Simulation summary

PBE+D3(BJ) predicts that NbSbBr (space group P3m1, #156) (biaxial ε_∥ = +0.5%, (0001) plane) has a strain perpendicular to the (0001) plane of -0.356 %. r2SCAN+D3(BJ) predicts that InGaSe2 (space group P-6m2, #187) (biaxial ε_∥ = +0.8%, (0001) plane) has a strain perpendicular to the (0001) plane of -0.423 %. r2SCAN meta-GGA gives Ru4GeSi3 (space group R3, #146) (biaxial ε_∥ = -1.5%, (0001) plane) a strain perpendicular to the (0001) plane of 0.972 %. DFT-LDA gives GaAlO3 (space group R3c) (+1% biaxial strain in the (0001) plane) a strain perpendicular to the (0001) plane of -0.646 %. PBE+D3(BJ) gives Al4Se3S (space group P3m1) (-1.5% biaxial strain in the (0001) plane) a strain perpendicular to the (0001) plane of 0.787 %. DFT (PBEsol) predicts that Ga3Al2As4Sb (space group R3m, #160) (biaxial ε_∥ = -1.6%, (0001) plane) has a strain perpendicular to the (0001) plane of 0.820 %. DFT (PBEsol) predicts that LaLuO3 (space group P3m1, #156) (biaxial ε_∥ = +2%, (0001) plane) has a strain perpendicular to the (0001) plane of -2.422 %. DFT (PBEsol) predicts that δ′-NbN (space group P6_3/mmc, #194) (biaxial ε_∥ = -0.5%, (0001) plane) has a strain perpendicular to the (0001) plane of 0.277 %. DFT-LDA predicts that TaNbC2 (space group R-3m) (+2.25% biaxial strain in the (0001) plane) has a strain perpendicular to the (0001) plane of -1.660 %. rVV10 predicts that hexagonal GeSb4Te7 (space group P-3m1) (-2.4% biaxial strain in the (0001) plane) has a strain perpendicular to the (0001) plane of 2.588 %. PBE+D3(BJ) predicts that mitrofanovite Pt3Te4 (biaxial ε_∥ = +1%, (0001) plane) has a strain perpendicular to the (0001) plane of -1.155 %. DFT (PBE) gives CaCu5-type LaCo5 (space group P6/mmm, #191) (biaxial ε_∥ = -1%, (0001) plane) a strain perpendicular to the (0001) plane of 0.985 %. DFT (PBE) gives Ta2Mo4CN5 (space group P3m1, #156) (biaxial ε_∥ = +2%, (0001) plane) a strain perpendicular to the (0001) plane of -0.977 %. rev-vdW-DF2 predicts that CrBr3 (space group R-3, #148) (biaxial ε_∥ = -1%, (0001) plane) has a strain perpendicular to the (0001) plane of 0.489 %. r2SCAN meta-GGA gives Mo3InTe3 (space group P63/m) (-3% biaxial strain in the (0001) plane) a strain perpendicular to the (0001) plane of 0.795 %. DFT (PBEsol) predicts that InAl3N3As (space group P3m1, #156) (biaxial ε_∥ = +3%, (0001) plane) has a strain perpendicular to the (0001) plane of -2.277 %. DFT (PBE) predicts that MgZn2S2Se (space group P3m1, #156) (biaxial ε_∥ = -1.5%, (0001) plane) has a strain perpendicular to the (0001) plane of 1.012 %. DFT (PBEsol) predicts that CaCu5-type YCo5 (biaxial ε_∥ = +1.5%, (0001) plane) has a strain perpendicular to the (0001) plane of -1.226 %. DFT (PBE) predicts that Li2NbOsO6 (space group R3, #146) (biaxial ε_∥ = -2.4%, (0001) plane) has a strain perpendicular to the (0001) plane of 1.954 %. DFT (PBEsol) predicts that wurtzite AlSb (biaxial ε_∥ = +2.4%, (0001) plane) has a strain perpendicular to the (0001) plane of -1.118 %. PBE+D3(BJ) gives Mo3ReS7Se (space group P3m1) (-1% biaxial strain in the (0001) plane) a strain perpendicular to the (0001) plane of 0.494 %. DFT (PBE) predicts that hexagonal BaVSe3 (biaxial ε_∥ = +3%, (0001) plane) has a strain perpendicular to the (0001) plane of -1.506 %. DFT-LDA predicts that NiAs-type TiS (biaxial ε_∥ = +2.25%, (0001) plane) has a strain perpendicular to the (0001) plane of -1.597 %. PBE+D3(BJ) gives Mo2S3Te (space group P-6m2) (+2% biaxial strain in the (0001) plane) a strain perpendicular to the (0001) plane of -0.710 %.